Computed values

Formula & Symmetry & Case & Functional & Result \\
\hline
C1 Ru3 Zr1 & Pm$\bar{3}$m & V$_\text{C}^{0}$ defect, under carbon-rich conditions & r²SCAN & unrelaxed E$_{form}$ 0.40 eV; ΔM$_{net}$ 0.0 μB \\
orthorhombic MgGeN2 & Pna21 & neutral N vacancy, site 4a at 0.1 0.14 0.41, N-rich & r²SCAN & unrelaxed E$_{form}$ 3.79 eV; ΔM$_{net}$ 1 μB \\
In2O3 & Pbcn & neutral In vacancy, In-rich & r²SCAN & unrelaxed E$_{form}$ 10.29 eV; ΔM$_{net}$ 1 μB \\
Ba3FeN3 & P63/m & neutral Ba vacancy, Ba-rich & r²SCAN & unrelaxed E$_{form}$ 3.27 eV; ΔM$_{net}$ 1.9 μB \\
Mg3 N4 Si1 Sr1 & I4$_1$/a & V$_\text{Sr}^{0}$ defect, under strontium-rich conditions & r²SCAN & unrelaxed E$_{form}$ 6.41 eV \\
Ba1 Mo3 Se3 & P6$_3$/m & V$_\text{Mo}^{0}$ defect, under molybdenum-rich conditions & r²SCAN & unrelaxed E$_{form}$ 0.51 eV; ΔM$_{net}$ 0.0 μB \\
As1 Te1 Ti1 & Immm & V$_\text{Te}^{0}$ defect, under tellurium-rich conditions & r²SCAN & unrelaxed E$_{form}$ 2.29 eV; ΔM$_{net}$ 0.0 μB \\
In2 La1 Pd1 & Cmcm & V$_\text{In}^{0}$ defect, under indium-rich conditions & r²SCAN & unrelaxed E$_{form}$ 1.77 eV; ΔM$_{net}$ 0.0 μB \\
SrMn7O12 & Im-3 & neutral Mn vacancy, site 8c at 0.25 0.25 0.25, Mn-rich & r²SCAN+U & unrelaxed E$_{form}$ 7.38 eV; ΔM$_{net}$ -7 μB \\
Cu1 O6 Sr2 Te1 & I4/m & V$_\text{Te}^{0}$ defect, under tellurium-rich conditions & r²SCAN & unrelaxed E$_{form}$ 11.91 eV; ΔM$_{net}$ 2 μB \\
Ca1 Pt1 Sn1 & Pnma & V$_\text{Pt}^{0}$ defect, under platinum-rich conditions & r²SCAN & unrelaxed E$_{form}$ 2.30 eV; ΔM$_{net}$ 0.0 μB \\
full-Heusler Co$_2$FeGe & - & V$_\text{Fe}^{0}$ defect, under iron-rich conditions & r²SCAN & unrelaxed E$_{form}$ 1.46 eV; ΔM$_{net}$ -8 μB \\
α-P$_3$N$_5$ & C2/c & V$_\text{P}^{0}$ defect, at (0.13, 0.2, 0.06), Wyckoff 8f, μ_P at the P-rich limit & r²SCAN & unrelaxed E$_{form}$ 12.82 eV; ΔM$_{net}$ 1 μB \\
P1 Y6 Zn23 & Fm$\bar{3}$m & V$_\text{P}^{0}$ defect, under phosphorus-rich conditions & r²SCAN & unrelaxed E$_{form}$ 3.60 eV \\
yavapaiite-type BaGe(PO$_4$)$_2$ & C2/m & V$_\text{Ge}^{0}$ defect, under germanium-rich conditions & r²SCAN & unrelaxed E$_{form}$ 13.49 eV; ΔM$_{net}$ 2 μB \\
Nb2(PO4)3 & C2/c & neutral P vacancy, site 8f at 0.14 0.11 0.74, P-rich & r²SCAN & unrelaxed E$_{form}$ 11.11 eV \\